Simulation summary

* FeOsO4 [P2/c, monoclinic]: r²SCAN+U formation energy from the elements -1.41 eV/atom
* Ti3VC4 [Cmmm, orthorhombic]: r2SCAN formation energy from the elements -0.87 eV/atom
* Au2O3Se3S [P-1]: r²SCAN+rVV10 formation energy from the elements -0.45 eV/atom
* PtWSe3 [P3]: r²SCAN+rVV10 formation energy from the elements -0.47 eV/atom